Calculated properties

Task: estimate the r2SCAN+rVV10 result for C$_{10}$H$_{9}$Br$_{4}$N$_{3}$Pt in P2$_{1}$/m.
Answer: hole mass (along b) 0.85 m_e, hole mass (at 7° from a) 9.3 m_e and hole mass (at 7° from the normal to the ab plane) 16 m_e

Task: estimate the r2SCAN+rVV10 result for Rb$_{4}$ScPu$_{3}$Se$_{8}$ in R-3m.
Answer: distance to the next valence band of its spin 0.00 eV and distance to the valence top of the other spin 1.25 eV